DFT results

Calculations on AcFN (C2/m, No. 12) with DFT (r2SCAN) yield an E(VB) − E(VB−1) of 0.17 eV. Calculations on SrSc2O4 (C2/c) with DFT (r2SCAN) yield an E(VB) − E(VB−1) of 0.00 eV. Calculations on AgO6Sr2Tc (P21/c, No. 14) with DFT (r2SCAN) yield an E(VB) − E(VB−1) of 0.00 eV. With DFT (r2SCAN), we obtain for N2Pm4S3 (C2/m, No. 12) an E(VB) − E(VB−1) of 0.68 eV.